Q: What does PET-MAD-S 1.6 (machine-learned potential) give for Ta$_3$Te$_4$ in #176?
A: The E$_{form}$ is -0.39 eV atom⁻¹.

Q: What does PET-MAD-S 1.6 (machine-learned potential) give for MgPtZn in #38?
A: The E$_{form}$ is -0.63 eV atom⁻¹.